Calculated properties

Task: estimate the r2SCAN with HSE06's shift result for melt-quenched amorphous Sb–S (43 at.% Sb and 57 at.% S) (remark: a learned potential made the glass; this method failed a lab check: Tauc gap, between like materials).
Answer: computed Eg (Tauc) 1.532 eV

Task: estimate the r2SCAN with HSE06's shift result for melt-quenched amorphous Hf0.31Ta0.26Sr0.23Si0.2Ox (remark: a learned potential made the glass).
Answer: computed Eg (Tauc) 5.256 eV and refractive index (633 nm) 1.867

Task: estimate the r2SCAN with HSE06's shift result for amorphous Al73Nb27 oxide (remark: a learned potential made the glass).
Answer: computed Eg (Tauc) 4.437 eV and refractive index (633 nm) 1.878

Q: What does r2SCAN with HSE06's shift give for melt-quenched amorphous Si0.72Al0.28Ox (remark: a learned potential made the glass)?
A: The computed Eg (Tauc) is 6.621 eV and the refractive index (633 nm) is 1.507.

Task: estimate the r2SCAN with HSE06's shift result for melt-quenched amorphous Si0.52Ca0.3Al0.18Ox (remark: a learned potential made the glass).
Answer: computed Eg (Tauc) 6.432 eV and refractive index (633 nm) 1.589

Q: What does r2SCAN with HSE06's shift give for melt-quenched amorphous Ti0.72Ba0.28Ox (remark: a learned potential made the glass)?
A: The computed Eg (Tauc) is 4.309 eV and the refractive index (633 nm) is 2.154.

Task: estimate the r2SCAN with HSE06's shift result for melt-quenched amorphous Al0.61Te0.39Ox (remark: a learned potential made the glass).
Answer: computed Eg (Tauc) 3.928 eV and refractive index (633 nm) 1.900

Task: estimate the r2SCAN with HSE06's shift result for melt-quenched amorphous Si-Y-O-N (cation ratio Si:Y = 76:24, N/(N+O) = 0.69) (remark: a learned potential made the glass).
Answer: computed Eg (Tauc) 4.345 eV and refractive index (633 nm) 1.997

Task: estimate the r2SCAN with HSE06's shift result for amorphous Al50Si50 oxynitride with 47% N (remark: a learned potential made the glass).
Answer: computed Eg (Tauc) 5.221 eV and refractive index (633 nm) 1.826

Q: What does r2SCAN with HSE06's shift give for melt-quenched amorphous zirconium titanium oxide (Ti/(Zr+Ti) = 0.1) (remark: a learned potential made the glass)?
A: The computed Eg (Tauc) is 4.663 eV and the refractive index (633 nm) is 2.214.

Q: What does r2SCAN with HSE06's shift give for melt-quenched amorphous As–Se (39 at.% As and 61 at.% Se) (remark: a learned potential made the glass; this method failed a lab check: Tauc gap, between like materials)?
A: The computed Eg (Tauc) is 1.535 eV.

Task: estimate the r2SCAN with HSE06's shift result for melt-quenched amorphous Ti0.58La0.22Ge0.2Ox (remark: a learned potential made the glass).
Answer: computed Eg (Tauc) 4.318 eV and refractive index (633 nm) 2.158